LAK ΔSCF on r2SCAN geometries run on a-InGaZnO4 (low density, 5.24 g/cc), O atom (of those within 4 Å) whose 1s level changes most at an O vacancy (charge +2) (remark: not checked against measurements; a learned potential made the glass; some sites aren't minima in HSE06; most sites include a lasting rearrangement of the glass) finished: 1σ width of the O 1s core-level shift (CLS) distribution for 32 sites = 0.57 eV